Within DFT-HSE06, YAsTe(001) (No. 62) (6.0 Å film) is found to have an electron work function of 4.5 eV.
Within OFR2, Mo2As2P (No. 44) (remark: doubtful: it includes the strain energy of another functional's geometry) is found to have a formation energy per atom of -0.3 eV/atom.
Within HISS+SOC, Rb2CdSbH (No. 11) (remark: doubtful) is found to have a direction-averaged hole mass m_h (harmonic mean) of 2.082 m0.
Al2S3 (I41md) was studied in DFT-HSE06, where its a equals 6.744 Å and its unit-cell parameter c equals 10.63 Å.